Simulation summary

Calculations on polar orthorhombic (Pca21) ZrO2 with Sc on 12.5% of the cation sites and compensating vacancies on 3.12% of the O sites (-2% biaxial strain relative to the polar phase's (001) plane, lowest-energy orientation for this phase, one Zr28Sc4O62 SQS cell) with HSE06 on r2SCAN+rVV10 geometries (remark: not checked against measurements; the polar phase is strongly distorted) yield an energy relative to the polar orthorhombic Pca2_1 film of -23.0 meV per formula unit.
With r2SCAN+rVV10, we obtain for HfO2 in the tetragonal P42/nmc structure with Lu replacing 6.25% of the cations, charge-balanced by vacancies on 1.56% of the O sites (0% biaxial strain relative to the polar phase's (111) plane, lowest-energy orientation for this phase, one Hf30Lu2O63 SQS cell) (remark: this method missed its lab check) an energy relative to the polar orthorhombic Pca2_1 film of 45.8 meV per formula unit.
Calculations on antipolar orthorhombic (Pbca) ZrO2 with Sr on 6.25% of the cation sites and compensating vacancies on 3.12% of the O sites (clamped to the polar phase's (001) plane at 0% biaxial strain, in its own lowest orientation, one quasi-random Zr30Sr2O62 cell) with PBEsol (remark: not checked against measurements) yield an energy relative to the polar orthorhombic Pca2_1 film of -21.3 meV per formula unit.
Calculations on Hf0.5Zr0.5O2 + 12.5 at.% Gd (cation basis), orthorhombic Pbca, antipolar, with 3.12% of O sites empty to balance the dopant charge (-2% biaxial strain relative to the polar phase's (001) plane, lowest-energy orientation for this phase, one Hf14Zr14Gd4O62 SQS cell) with LDA (remark: not checked against measurements) yield an energy relative to the polar orthorhombic Pca2_1 film of -30.2 meV per formula unit.
Calculations on non-polar orthorhombic (Pbcn) HfO2 with La on 6.25% of the cation sites and compensating vacancies on 1.56% of the O sites (clamped to the polar phase's (001) plane at -3% biaxial strain, in its own lowest orientation, one quasi-random Hf30La2O63 cell) with r2SCAN+rVV10 (remark: not checked against measurements) yield an energy relative to the polar orthorhombic Pca2_1 film of 17.3 meV per formula unit.
Calculations on Hf0.5Zr0.5O2 + 6.25 at.% Lu (cation basis), orthorhombic Pbca, antipolar, with 1.56% of O sites empty to balance the dopant charge (-2% biaxial strain relative to the polar phase's (111) plane, lowest-energy orientation for this phase, one Hf15Zr15Lu2O63 SQS cell) with PBEsol (remark: not checked against measurements) yield an energy relative to the polar orthorhombic Pca2_1 film of -12.2 meV per formula unit.
Calculations on antipolar orthorhombic (Pbca) ZrO2 with Gd on 12.5% of the cation sites and compensating vacancies on 3.12% of the O sites (clamped to the polar phase's (111) plane at +2% biaxial strain, in its own lowest orientation, one quasi-random Zr28Gd4O62 cell) with r2SCAN+rVV10 (remark: not checked against measurements; the polar phase is strongly distorted; a more distorted form of the stress-free polar phase is lower) yield an energy relative to the polar orthorhombic Pca2_1 film of -22.1 meV per formula unit.
Calculations on antipolar orthorhombic (Pbca) Hf0.5Zr0.5O2 with Sc on 12.5% of the cation sites and compensating vacancies on 3.12% of the O sites (clamped to the polar phase's (001) plane at +2% biaxial strain, in its own lowest orientation, one quasi-random Hf14Zr14Sc4O62 cell) with r2SCAN+rVV10 (remark: not checked against measurements) yield an energy relative to the polar orthorhombic Pca2_1 film of -18.1 meV per formula unit.
With r2SCAN+rVV10, we obtain for Hf0.5Zr0.5O2 + 3.12 at.% Sr (cation basis), orthorhombic Pbca, antipolar, with 1.56% of O sites empty to balance the dopant charge (+3% biaxial strain relative to the polar phase's (111) plane, lowest-energy orientation for this phase, one Zr16Hf15SrO63 SQS cell) (remark: not checked against measurements) an energy relative to the polar orthorhombic Pca2_1 film of 0.5 meV per formula unit.
Calculations on HfO2 in the tetragonal P42/nmc structure with Mg replacing 6.25% of the cations, charge-balanced by vacancies on 3.12% of the O sites (-2% biaxial strain relative to the polar phase's (001) plane, lowest-energy orientation for this phase, one Hf30Mg2O62 SQS cell) with LDA (remark: the same calculation in r2SCAN+rVV10 missed its lab check; the tetragonal cell is distorted, and is tetragonal only on average) yield an energy relative to the polar orthorhombic Pca2_1 film of -7.0 meV per formula unit.
Calculations on polar o-HfO2 with 6.25% of the cations replaced by Sn (+2% biaxial strain relative to the polar phase's (111) plane, lowest-energy orientation for this phase, one Hf30Sn2O64 SQS cell) with HSE06 on r2SCAN+rVV10 geometries (remark: not checked against measurements) yield an energy relative to the polar orthorhombic Pca2_1 film of 0.0 meV per formula unit.
With HSE06 on r2SCAN+rVV10 geometries, we obtain for the P21/c monoclinic phase of ZrO2 with Ga dopants at 6.25% of cation sites and charge-neutralizing O vacancies at 1.56% of sites (0% biaxial strain relative to the polar phase's (001) plane, lowest-energy orientation for this phase, one Zr30Ga2O63 SQS cell) (remark: not checked against measurements) an energy relative to the polar orthorhombic Pca2_1 film of -44.1 meV per formula unit.
Calculations on polar o-Hf0.5Zr0.5O2 with 12.5% of the cations replaced by Ti (0% biaxial strain relative to the polar phase's (001) plane, lowest-energy orientation for this phase, one Hf14Zr14Ti4O64 SQS cell) with r2SCAN (remark: not checked against measurements) yield an energy relative to the polar orthorhombic Pca2_1 film of 0.0 meV per formula unit.
With LDA, we obtain for monoclinic (P21/c) HfO2 with Sc on 6.25% of the cation sites and compensating vacancies on 1.56% of the O sites (clamped to the polar phase's (001) plane at +2% biaxial strain, in its own lowest orientation, one quasi-random Hf30Sc2O63 cell) (remark: not checked against measurements) an energy relative to the polar orthorhombic Pca2_1 film of -82.7 meV per formula unit.
Calculations on Hf0.5Zr0.5O2 + 6.25 at.% Er (cation basis), orthorhombic Pbca, antipolar, with 1.56% of O sites empty to balance the dopant charge (0% biaxial strain relative to the polar phase's (001) plane, lowest-energy orientation for this phase, one Hf15Zr15Er2O63 SQS cell) with HSE06 on r2SCAN+rVV10 geometries (remark: not checked against measurements) yield an energy relative to the polar orthorhombic Pca2_1 film of -6.0 meV per formula unit.
Calculations on Ti-substituted Pbca HfO2 (antipolar orthorhombic), Ti/(all cations) = 6.25% (-2% biaxial strain relative to the polar phase's (111) plane, lowest-energy orientation for this phase, one Hf30Ti2O64 SQS cell) with PBEsol (remark: not checked against measurements) yield an energy relative to the polar orthorhombic Pca2_1 film of -23.5 meV per formula unit.
With r2SCAN+rVV10, we obtain for the P21/c monoclinic phase of Hf0.5Zr0.5O2 with Ba dopants at 6.25% of cation sites and charge-neutralizing O vacancies at 3.12% of sites (0% biaxial strain relative to the polar phase's (001) plane, lowest-energy orientation for this phase, one Hf15Zr15Ba2O62 SQS cell) (remark: not checked against measurements) an energy relative to the polar orthorhombic Pca2_1 film of -10.5 meV per formula unit.
With LDA, we obtain for tetragonal (P42/nmc) HfO2 with Y on 6.25% of the cation sites and compensating vacancies on 1.56% of the O sites (clamped to the polar phase's (001) plane at -1% biaxial strain, in its own lowest orientation, one quasi-random Hf30Y2O63 cell) (remark: the same calculation in r2SCAN+rVV10 missed its lab check) an energy relative to the polar orthorhombic Pca2_1 film of 28.9 meV per formula unit.
Calculations on polar orthorhombic (Pca21) HfO2 with In on 6.25% of the cation sites and compensating vacancies on 1.56% of the O sites (-2% biaxial strain relative to the polar phase's (111) plane, lowest-energy orientation for this phase, one Hf30In2O63 SQS cell) with PBEsol (remark: not checked against measurements) yield an energy relative to the polar orthorhombic Pca2_1 film of -0.1 meV per formula unit.
With LDA, we obtain for polar orthorhombic (Pca21) ZrO2 with La on 6.25% of the cation sites and compensating vacancies on 1.56% of the O sites (-2% biaxial strain relative to the polar phase's (001) plane, lowest-energy orientation for this phase, one Zr30La2O63 SQS cell) (remark: not checked against measurements) an energy relative to the polar orthorhombic Pca2_1 film of -23.5 meV per formula unit.
With r2SCAN+rVV10, we obtain for polar orthorhombic (Pca21) HfO2 with Sr on 3.12% of the cation sites and compensating vacancies on 1.56% of the O sites (+2% biaxial strain relative to the polar phase's (001) plane, lowest-energy orientation for this phase, one Hf31SrO63 SQS cell) (remark: not checked against measurements) an energy relative to the polar orthorhombic Pca2_1 film of -16.1 meV per formula unit.
With HSE06 on r2SCAN+rVV10 geometries, we obtain for antipolar orthorhombic (Pbca) ZrO2 with Ba on 6.25% of the cation sites and compensating vacancies on 3.12% of the O sites (clamped to the polar phase's (001) plane at -2% biaxial strain, in its own lowest orientation, one quasi-random Zr30Ba2O62 cell) (remark: not checked against measurements) an energy relative to the polar orthorhombic Pca2_1 film of -44.2 meV per formula unit.
Calculations on the P21/c monoclinic phase of Hf0.5Zr0.5O2 with Mg dopants at 3.12% of cation sites and charge-neutralizing O vacancies at 1.56% of sites (+1% biaxial strain relative to the polar phase's (001) plane, lowest-energy orientation for this phase, one Zr16Hf15MgO63 SQS cell) with HSE06 on r2SCAN+rVV10 geometries (remark: not checked against measurements) yield an energy relative to the polar orthorhombic Pca2_1 film of -58.1 meV per formula unit.
With r2SCAN+rVV10, we obtain for polar orthorhombic (Pca21) Hf0.5Zr0.5O2 with N on 3.12% of the anion sites and compensating vacancies on 1.56% of the O sites (clamped to the polar phase's (111) plane at 0% biaxial strain, in its own lowest orientation, one quasi-random Hf16Zr16O61N2 cell) (remark: not checked against measurements) an energy relative to the polar orthorhombic Pca2_1 film of 0.0 meV per formula unit.
Calculations on Hf0.5Zr0.5O2 in the tetragonal P42/nmc phase with 12.5% cerium substitution on the cation sublattice (0% biaxial strain relative to the polar phase's (001) plane, lowest-energy orientation for this phase, one Hf14Zr14Ce4O64 SQS cell) with r2SCAN+rVV10 (remark: this method missed its lab check) yield an energy relative to the polar orthorhombic Pca2_1 film of 36.1 meV per formula unit.
Calculations on the antipolar Pbca phase of ZrO2 with 3.12% of anion sites occupied by N and 1.56% of O sites left vacant for charge compensation (pseudomorphic to the polar phase's (001) plane biaxially strained by -2%, adopting its own minimum-energy orientation, Zr32O61N2 cell) with HSE06 on r2SCAN+rVV10 geometries (remark: not checked against measurements) yield an energy relative to the polar orthorhombic Pca2_1 film of -32.9 meV per formula unit.
With r2SCAN+rVV10, we obtain for HfO2 in the tetragonal P42/nmc structure with Gd replacing 6.25% of the cations, charge-balanced by vacancies on 1.56% of the O sites (-3% biaxial strain relative to the polar phase's (001) plane, lowest-energy orientation for this phase, one Hf30Gd2O63 SQS cell) (remark: this method missed its lab check) an energy relative to the polar orthorhombic Pca2_1 film of 15.1 meV per formula unit.
Calculations on monoclinic (P21/c) HfO2 with Al on 6.25% of the cation sites and Nb on 6.25% of the cation sites (clamped to the polar phase's (001) plane at -2% biaxial strain, in its own lowest orientation, one quasi-random Hf28Al2Nb2O64 cell) with HSE06 on r2SCAN+rVV10 geometries (remark: not checked against measurements) yield an energy relative to the polar orthorhombic Pca2_1 film of -58.9 meV per formula unit.
With r2SCAN, we obtain for ZrO2 in the tetragonal P42/nmc structure with Be replacing 3.12% of the cations, charge-balanced by vacancies on 1.56% of the O sites (0% biaxial strain relative to the polar phase's (111) plane, lowest-energy orientation for this phase, one Zr31BeO63 SQS cell) (remark: the same calculation in r2SCAN+rVV10 missed its lab check) an energy relative to the polar orthorhombic Pca2_1 film of -1.1 meV per formula unit.
Calculations on the P21/c monoclinic phase of Hf0.5Zr0.5O2 with Al dopants at 12.5% of cation sites and charge-neutralizing O vacancies at 3.12% of sites (0% biaxial strain relative to the polar phase's (111) plane, lowest-energy orientation for this phase, one Hf14Zr14Al4O62 SQS cell) with HSE06 on r2SCAN+rVV10 geometries (remark: not checked against measurements; the polar phase is strongly distorted; a more distorted form of the stress-free polar phase is lower; the monoclinic phase is strongly distorted) yield an energy relative to the polar orthorhombic Pca2_1 film of -28.9 meV per formula unit.
With LDA, we obtain for the P21/c monoclinic phase of HfO2 with Sc dopants at 12.5% of cation sites and charge-neutralizing O vacancies at 3.12% of sites (+2% biaxial strain relative to the polar phase's (111) plane, lowest-energy orientation for this phase, one Hf28Sc4O62 SQS cell) (remark: not checked against measurements) an energy relative to the polar orthorhombic Pca2_1 film of 2.6 meV per formula unit.
With HSE06 on r2SCAN+rVV10 geometries, we obtain for polar o-HfO2 with 12.5% of the cations replaced by Ti (+2% biaxial strain relative to the polar phase's (001) plane, lowest-energy orientation for this phase, one Hf28Ti4O64 SQS cell) (remark: not checked against measurements) an energy relative to the polar orthorhombic Pca2_1 film of -10.3 meV per formula unit.